{"compound": "RhVTi2", "space_group": "P4/mmm, #123", "method": "r²SCAN", "mean Bader charge (Ti) [e]": 1.09, "mean Bader charge (V) [e]": -0.53, "mean Bader charge (Rh) [e]": -1.64}